First-principles data

Ba2LaLuP4Pd4 (C2/m, No. 12) by r2SCAN+SOC (remark: doubtful: it includes the strain energy of another functional's geometry) → ΔH_mix relative to BaLaPd2P2 (P-3m1) and BaLuPd2P2 (P-3m1) 15.25 meV atom⁻¹